rSCAN run on δ-MoN [P63mc] finished: density of states within about 0.4 eV of the Fermi level = 0.378 states/eV per atom
PBEsol run on Zn5S2Se2Te [I-4m2] finished: formation energy = -0.64 eV per atom